Simulation summary

a mean-field microkinetic model on r2SCAN+rVV10//rev-vdW-DF2 (worse than guessing on published processes) gives three-step thermal Ir ALD (Ir(C2H4)2(acac) → O3 → H2) on Ir(211) (doses: 10 Pa for 2 s then 100 Pa for 10 s then 100 Pa for 10 s, with 5 s purges, acac: acetylacetonate) (remark: this model missed its lab check; every site acts as a step edge in the model; the model has no sink for the precursor's carbon, so any that stays limits growth; no sign that the precursor is stable) a highest temperature of the ALD window, scanned from 50 to 400 °C of 400 °C.

a mean-field microkinetic model on RPBE//rev-vdW-DF2 (worse than guessing on published processes) predicts that thermal ALD of Rh on Rh(100) from [RhCl(PF3)2]2, then O2, then H2 (doses: 10 Pa for 2 s then 100 Pa for 10 s then 100 Pa for 10 s, with 5 s purges) (remark: this model missed its lab check; saturation is unsure, as dense layers rebuild the surface; near this end, the outcome rests on a by-product's vapour pressure, which is very unsure) has a highest temperature of the ALD window, scanned from 50 to 400 °C of 350 °C.

a mean-field microkinetic model on r2SCAN+rVV10//rev-vdW-DF2 (worse than guessing on published processes) gives thermal ALD of Cu on Cu(111) from Cu(hfac)2, then CH3CH2I, then H2 (doses: 10 Pa for 2 s then 100 Pa for 10 s then 100 Pa for 10 s, with 5 s purges, hfac: hexafluoroacetylacetonate) (remark: this model missed its lab check; the precursor already loosens a ligand as it lands; the model has no sink for the precursor's carbon, so any that stays limits growth; no sign that the precursor is stable; the window has gaps) a highest temperature of the ALD window, scanned from 50 to 400 °C of 400 °C.

a mean-field microkinetic model on optB88-vdW//rev-vdW-DF2 (worse than guessing on published processes) predicts that Pt deposition on an Pt(111) substrate by thermal ALD with sequential exposures to Pt(CH2CHCH2)2 and then H2 (doses: 10 Pa for 2 s then 100 Pa for 10 s, with 5 s purges) (remark: this model missed its lab check; the precursor already loosens a ligand as it lands; the model has no sink for the precursor's carbon, so any that stays limits growth; no sign that the precursor is stable; near this end, growth that counts as self-limited may still rise with the dose) has a highest temperature of the ALD window, scanned from 50 to 400 °C of 275 °C.

a mean-field microkinetic model on r2SCAN+rVV10//rev-vdW-DF2 (worse than guessing on published processes) predicts that thermal ALD of Ni on Ni(111) from Ni(EtCp)2, then O2, then H2 (doses: 10 Pa for 2 s then 100 Pa for 10 s then 100 Pa for 10 s, with 5 s purges) (remark: this model missed its lab check; the model has no sink for the precursor's carbon, so any that stays limits growth; no sign that the precursor is stable) has a highest temperature of the ALD window, scanned from 50 to 400 °C of 400 °C.

a mean-field microkinetic model on r2SCAN+rVV10//rev-vdW-DF2 (worse than guessing on published processes) gives AB-type thermal ALD of RhAl on Al/Rh-terminated RhAl(110) (A = Rh(CH2CHCH2)(CO)2, B = Al(CH3CH(CH2)CH3)3) (doses: 10 Pa for 2 s then 100 Pa for 10 s, with 5 s purges) (remark: this model missed its lab check; the window may not be saturated; the model has no sink for the precursor's carbon, so any that stays limits growth; no sign that the precursor is stable) a highest temperature of the ALD window, scanned from 50 to 400 °C of 150 °C.

a mean-field microkinetic model on rev-vdW-DF2 (worse than guessing on published processes) gives thermal ALD of RhSi on Si-terminated MnP-type RhSi(011) (axes b < a < c) from Rh(acac)3, then SiH4, then H2 (doses: 10 Pa for 2 s then 100 Pa for 10 s then 100 Pa for 10 s, with 5 s purges, acac: acetylacetonate) (remark: this model missed its lab check; growth from the precursor alone may be false; the model has no sink for the precursor's carbon, so any that stays limits growth; no sign that the precursor is stable; rests on which adsorbates are assumed to crowd each other; the precursor may go on decomposing, so the real window may end far lower; the film may be impure; near this end, the deposit may be partly another silicide or the metal; near this end, more of the metal goes into another compound than into the film) a highest temperature of the ALD window, scanned from 50 to 400 °C of 375 °C.